crystal	symmetry	case	theory	remark	result
ZrP$_{2}$	Pnma	relaxed using the r2SCAN functional, b the shortest axis and c the longest	DFT-HSE06	-	Sharvin conductance per unit area through the (001) plane 0.0797 ×10¹⁵ S/m²; Sharvin conductance per unit area through the (100) plane 0.166 ×10¹⁵ S/m²; Sharvin conductance per unit area through the (010) plane 0.130 ×10¹⁵ S/m²; Sharvin conductance per unit area through the (110) plane 0.144 ×10¹⁵ S/m²; Sharvin conductance per unit area through the (101) plane 0.145 ×10¹⁵ S/m²; Sharvin conductance per unit area through the (011) plane 0.128 ×10¹⁵ S/m²
In$_{2}$S$_{3}$ monolayer (α-In$_{2}$Se$_{3}$ prototype)	-	ε$_{xx}$ = ε$_{yy}$ = +1%, uniform P → −P switching in a fixed cell	RPA@PBEsol on r2SCAN+rVV10 geometries	not checked against measurements; not at this method's own saddle	switching barrier 32.94 meV per 5-atom cell
AlH2Cp adsorbed on Al/Rh-terminated RhAl(110)	-	-	detailed balance with unit sticking on r2SCAN+rVV10//rev-vdW-DF2	the same calculation in rev-vdW-DF2 missed its lab check on binding energies; some starts fell apart, so it may be short-lived	desorption rate constant at 200 °C, log10(k/s⁻¹) -21.2; desorption rate constant at 300 °C, log10(k/s⁻¹) -14.2; desorption rate constant at 400 °C, log10(k/s⁻¹) -9.3
rearranged form of bare monoclinic HfO2(001), after replacing 11.4 O per nm² by S	-	reaction O(surface) + 1/2 S2(g) → S(surface) + 1/2 O2(g), in-plane supercell area: 1.05 nm2	rev-vdW-DF2//r2SCAN+rVV10	not checked against measurements; a rebuilt layer, which a real surface needn't reach	mean energy change of the reaction on going from zero to this coverage 2.03 eV
electron-attachment-induced fragmentation of vapor-phase SiH$_{2}$(AsH$_{3}$) into SiH(AsH$_{3}$)⁻ and neutral H	-	-	B2GP-PLYP-D3(BJ)//ωB97X-D3(BJ)	not checked against measurements; a ground state's spin is unsure	thermochemical threshold E$_{th}$(0 K) 2.51 eV
GaF$_{3}$ in amorphous form	-	top Ga atom (originally bonded to 5 F) carrying 2 Cl (the surface has 2 F fewer), in-plane supercell area: 1.39 nm2	r2SCAN+rVV10	a state may be metastable; one site of one small amorphous model	Bader net atomic charge (NAC) of Ga 1.95 e; total net charge on the ligands (Bader) -1.06 e; displacement of the Ga atom away from the surface 0.18 angstrom; shortest surface bond of the Ga atom 1.85 angstrom; remaining back-bond count of the Ga atom to the surface 3
beta-Si$_{3}$N$_{4}$	P6$_{3}$/m	As$_{\mathrm{N}}$, charge 0, on the N site with 3 Si at 1.73 to 1.74 Å, atom: Si with 3 N at 1.72 to 1.75 Å and 1 As at 2.19 Å, 2.2 Å from the defect	PBEsol ΔSCF on r2SCAN geometries	such values missed their lab check; the frozen core may make Si's shifts 10 to 20% too large	Si 2p XPS chemical shift relative to the defect-free host -0.70 eV
gaseous InF2Br	-	name: bromodifluoroindium	CCSD(T)//ωB97X-D3(BJ)	not checked against measurements	ionization energy without geometry relaxation 11.73 eV; AIE 11.06 eV; vertical first electron affinity 1.30 eV; adiabatic electron affinity EA_ad 2.41 eV; VDE of the anion 3.47 eV